{"formula": "SiO2 (amorphous, OH coverage 4.1 nm⁻²)", "case": "reaction O-H* + O-Al(OMe)2* → (O)2Al(OMe)* + MeOH (later ligand exchange; following O-H* + Al(OMe)3 → O-Al(OMe)2* + MeOH; the grafted Al is bonded to one O and one OH of the surface), 1.45 nm² cell", "xc": "HSE06-D3(BJ)//r2SCAN+rVV10", "remark": "one patch of a glass that a learned potential made", "calculated initial band gap E_g of the thin slab with its surface states [eV]": 5.77, "position of the slab's highest filled level on the vacuum scale prior to the reaction step [eV]": -7.46, "lowest unoccupied eigenvalue of the slab prior to the step (E_vac = 0) [eV]": -1.69, "calculated electronic gap of the thin slab model with its surface states in the TS structure [eV]": 5.88, "calculated thin-slab band gap including surface states after the reaction and removal of any gaseous product [eV]": 6.54, "vacuum-aligned highest occupied eigenvalue of the slab in the final state without any gas-phase product [eV]": -8.29}
{"formula": "Si(100)-(2×1) with one Si–OH and one Si–H on every dimer (same-side OH ordering along the row)", "case": "reaction O-H* + O-Zr(C5H5)(NMe2)2* → (O)2Zr(C5H5)(NMe2)* + HNMe2 (later ligand exchange; following O-H* + ZrCp(NMe2)3 → O-Zr(C5H5)(NMe2)2* + HNMe2; the grafted Zr is bonded to one O of the surface), 1.18 nm² cell", "xc": "HSE06-D3(BJ)//r2SCAN+rVV10", "remark": "its k-points omit Γ, so the gap may be too wide; may be largely strain", "calculated thin-slab band gap including surface states after the reaction and removal of any gaseous product [eV]": 1.97, "vacuum-aligned highest occupied eigenvalue of the slab in the final state without any gas-phase product [eV]": -4.73, "E_LUMO − E_vac of the slab after reaction, with any gaseous byproduct removed [eV]": -2.77}
{"formula": "Si0.5Ge0.5(100)-(2×1):Cl (one Cl per dimer atom)", "case": "etch step (*Ge)SiCl3 + H(g) → *Ge• + SiHCl3(g) (H• breaking the last Si-Ge back bond, from the Si side; once the site has reacted with 2 Cl2), at a site with one Si that starts bonded to Cl at 2.07, Cl at 2.07, Cl at 2.08, Cl at 2.69 and Ge at 2.55 Å, whose 2.55 Å bond breaks, 1.22 nm² cell", "xc": "HSE06-D3(BJ)//r2SCAN+rVV10", "remark": "includes the strain of a crowded layer; its k-points omit Γ, so the gap may be too wide; one random arrangement of the alloy", "calculated energy gap E_g of the thin slab with its surface states prior to the reaction [eV]": 1.97, "vacuum-referenced highest occupied eigenvalue of the slab prior to the step [eV]": -6.76, "vacuum-referenced lowest unoccupied eigenvalue of the slab prior to the step [eV]": -4.78}
{"formula": "(0001) face of β-Si3N4 bearing 6.0 NH2 and 6.0 NH per 100 Å²", "case": "reaction N-Zr(C5H5)(NMe2)2* + N2H4 → N-Zr(C5H5)(NMe2)(NHNH2)* + HNMe2 (co-reactant's ligand exchange; following N-H* + ZrCp(NMe2)3 → N-Zr(C5H5)(NMe2)2* + HNMe2; the grafted Zr is bonded to one NH of the surface), 1.50 nm² cell", "xc": "HSE06-D3(BJ)//r2SCAN+rVV10", "calculated initial band gap E_g of the thin slab with its surface states [eV]": 4.11, "position of the slab's highest filled level on the vacuum scale prior to the reaction step [eV]": -4.94, "lowest unoccupied eigenvalue of the slab prior to the step (E_vac = 0) [eV]": -0.82, "calculated electronic gap of the thin slab model with its surface states in the TS structure [eV]": 3.87, "calculated thin-slab band gap including surface states after the reaction and removal of any gaseous product [eV]": 4.11, "vacuum-aligned highest occupied eigenvalue of the slab in the final state without any gas-phase product [eV]": -4.85}